a (111)-oriented TiIrSbO6 surface (P4_2nm) was studied in r²SCAN (remark: may be polar), where its surface formation energy equals 1.49 J/m2.
Within r²SCAN, the (10-11) surface of YAlTeO6 (P-31c) (remark: may be polar) is found to have a surface formation energy of 1.59 J/m2.